DFT results

At the rVV10 level, Cuᵢ× in monoclinic SnPbGe₂Se₄ (Pm, no. 6) (cell size N_atoms = 32) shows a max. displacement of host atoms of 0.605 Å.